TaN in P-62m, (10-10) surface, 6.0 Å film
functional: GGA-PBEsol
mean distance to the nearest neighbour: 1.973 Å
distance between the film's outermost nuclei: 4.517 Å
shortest distance between two atoms: 1.917 Å

Re2Zr(10-10) surface in #194, 4.6 Å film
functional: r²SCAN
remark: doubtful: it includes the strain energy of another functional's geometry
surface energy: 3.08 J/m²